First-principles data

compound, symmetry, case, theory, remark, result
Sc2InN, R-3m, -, HISS, -, electronic DOS in a window of about ±0.2 eV centered on the Fermi energy 0.389 states/eV per atom; average Fermi velocity 5.995 10⁵ m/s
hafnia, P4_2/nmc, -2.4% biaxial strain in the (100) plane, SCAN+rVV10, -, total energy per atom referenced to zero strain 13.07 meV/atom; mean in-plane normal stress in the tension-positive convention -8.702 GPa
RbCsZnO2, I4mm, -, G0W0+BSE, -, EB of the lowest-lying direct exciton 1.276 eV; real part of the complex refractive index at 589 nm with excitonic effects 1.747
Ta7Pt, I4/mmm, -, DFT-PBEsol, without LO-TO splitting, highest-frequency Γ mode without LO–TO splitting 189 cm-1
LaCu4In, F-43m, -2% biaxial strain in the (001) plane, PET-OMat-S (machine-learned potential), -, softest optical mode frequency at q = 0 (negative if unstable) 98.50 cm-1
RbCaSbCl6, P312, -, DFT-HSE06, -, average volume per atom 34.9 Å³/atom
NiS, R-3m, -, BEEF-vdW, -, electronic DOS in a window of about ±0.2 eV centered on the Fermi energy 0.914 states/eV per atom; average Fermi velocity 3.255 10⁵ m/s
ZrTiMoN3, P312, -, DFT-PBEsol, -, softest optical mode frequency at q = 0 (negative if unstable) 158.0 cm-1; phonon-limited basal-plane resistivity at 300 K 38.11 micro-ohm cm; phonon-induced electrical resistivity in the c direction at 300 K 51.20 micro-ohm cm; electron-phonon coupling constant λ 0.406; mean free path le of conduction electrons at 300 K 4.294 nm